Computed values

Within PBEsol, Pt4Al2P3I3 in P3m1 is found to have a formation enthalpy of -0.37 eV/atom. CoNi4Si10 in Immm was studied in LDA (remark: doubtful: it includes the strain energy of another functional's geometry), where its formation enthalpy equals -0.50 eV/atom. Within PW91, Mg2CdZn3O6 in R3 (remark: doubtful: it includes the strain energy of another functional's geometry) is found to have a formation enthalpy of -1.84 eV/atom. A nanosheet of Ta2PdS6 in C2/m (1L) was studied in PET-OMat-S (machine-learned potential) (remark: doubtful: it includes the strain energy of another functional's geometry), where its formation enthalpy equals -0.86 eV/atom.